## NaLiPb2S3 (space group Cm, monoclinic)
DFT-HSE06 results
average bond length from Na to its 4 closest atoms: 2.696 Å
average bond length from Li to its 4 closest atoms: 2.551 Å

## NaLi2AgIn2Ga2S8 (space group C2, monoclinic)
DFT-PBEsol results
average bond length from Na to its 4 closest atoms: 2.632 Å
average bond length from Ag to its 4 closest atoms: 2.521 Å